| crystal | symmetry | functional | remark | energy relative to the C2221 order [meV/atom] |
|---|---|---|---|---|
| AlAsO4 | P1 | DFT (LDA) | doubtful: it includes the strain energy of another functional's geometry | 154.5 |